| Formula | Space group | System | Functional | Remark | E_f [eV] |
|---|---|---|---|---|---|
| Ti7Co3 | P6_3mc | neutral Ti-site vacancy (site 2 of 3), Ti-rich limit, 40-atom supercell | HSE06 hybrid DFT | doubtful: it includes the strain energy of another functional's geometry | 2.4 |